Calculated properties

## AgSbTe2 (R-3m)
r²SCAN+rVV10 results
formation enthalpy: -0.10 eV per atom
experiment: AgSbTe2 (Fm-3m): formation enthalpy = -44.5 kJ/mol (298 K, EMF)

## Ag2 As1 K1 O4 (No. 121)
r2SCAN results
formation enthalpy: -1.14 eV per atom

## Ca3 Sn1 Te4 (No. 65)
r²SCAN+rVV10 results
formation enthalpy: -1.49 eV per atom

## Bi1 In24 S48 Sc7 (No. 146)
r²SCANh results
formation enthalpy: -1.05 eV per atom

## Ga2 Li1 Mg1 (No. 139)
r²SCAN+rVV10 results
formation enthalpy: -0.22 eV per atom

## Ca1 Ge1 N2 (No. 61)
HSE06 results
formation enthalpy: -0.65 eV per atom

## Ag1 Al3 As2 Te2 (No. 115)
r²SCAN+rVV10 results
formation enthalpy: -0.47 eV per atom

## Bi1 Mg2 Pd5 (No. 55)
r2SCAN results
formation enthalpy: -0.53 eV per atom

## KMgAs (P4/nmm)
r²SCAN+rVV10 results
formation enthalpy: -0.85 eV per atom

## Ga15Mo8AsO48 (Fmm2)
r²SCANh results
formation enthalpy: -1.98 eV per atom

## B16 Co1 Nb15 (No. 35)
r2SCAN results
formation enthalpy: -0.77 eV per atom

## ZrTi(SO4)4 (P-3), no spin
r²SCANh results
formation enthalpy: -1.97 eV per atom